Calculated properties

sodium nickel lead oxide (Na2NiPbO4) (P2/m), neutral vacancy on the sodium sublattice (site 1 of 2), 32-atom cell by r2SCAN+rVV10 -> net magnetic moment of the simulation cell (spin only) 7 μ_B, maximum local spin moment 1.647 μ_B
Ba2ZrTiO6 (P4mm), Sb substituting for Ti, 1 in 4 by PBEsol+U -> net magnetic moment of the simulation cell (spin only) 1 μ_B, maximum local spin moment 0.541 μ_B
H6AlO4I (C2/c), substitutional tellurium on the iodine site, 1 in 4 by SOGGA -> net magnetic moment of the simulation cell (spin only) 1 μ_B, maximum local spin moment 0.435 μ_B
B-type Gd2O3, substitutional tantalum on the gadolinium site (site 1 of 3), 1 in 12 by r2SCAN (remark: doubtful) -> net magnetic moment of the simulation cell (spin only) 75 μ_B, maximum local spin moment 6.733 μ_B
TiSi3O8 (Pmmm), neutral vacancy on the silicon sublattice (site 1 of 3), 36-atom cell by MS-B86bl (remark: doubtful: the moment doesn't fit the electron count, so bands are partly filled on this k-mesh) -> net magnetic moment of the simulation cell (spin only) 3.852 μ_B, maximum local spin moment 0.480 μ_B
strontium iridium oxide (Sr3IrO6) (P21/c), substitutional potassium on the strontium site (8-fold site), 1 in 12 by MS1 (remark: not the ground state) -> net magnetic moment of the simulation cell (spin only) 11 μ_B, maximum local spin moment 1.526 μ_B
In4AlAs3Sb2 (P1), substitutional hafnium on the indium site (site 2 of 4), 1 in 12 by PBEsol (remark: doubtful) -> net magnetic moment of the simulation cell (spin only) 0.469 μ_B, maximum local spin moment 0.160 μ_B
Ba2WO5 (Pnma), Sb substituting for W, 1 in 4 by vdW-DF2 -> net magnetic moment of the simulation cell (spin only) 1.008 μ_B, maximum local spin moment 0.145 μ_B
hafnium tin oxide (HfSnO4) (I-4m2), neutral vacancy on the tin sublattice, 30-atom cell by PBEsol -> net magnetic moment of the simulation cell (spin only) 4 μ_B, maximum local spin moment 0.547 μ_B
Cs2SeCl6 (Fm-3m), neutral native cesium interstitial, 36-atom cell by r2SCAN (remark: doubtful) -> net magnetic moment of the simulation cell (spin only) 1 μ_B, maximum local spin moment 0.424 μ_B
CaGa2SiN4 (I-42m), neutral vacancy on the silicon sublattice, 32-atom cell by PBEsol+D3(BJ) -> net magnetic moment of the simulation cell (spin only) 4 μ_B, maximum local spin moment 0.545 μ_B
Mg-Sc-Rh compound Mg3Sc4Rh (P4/mmm), neutral vacancy on the scandium sublattice (12-fold site), 32-atom cell by MS0 (remark: doubtful: a missing or small moment may come from starting with too little spin, or none) -> net magnetic moment of the simulation cell (spin only) 0.006 μ_B, maximum local spin moment 0.006 μ_B